DFT results

Task: estimate the HISS result for a (001)-oriented Zr2TaGe6 surface [#21] (6.9 Å film).
Answer: computed band gap 0.00 eV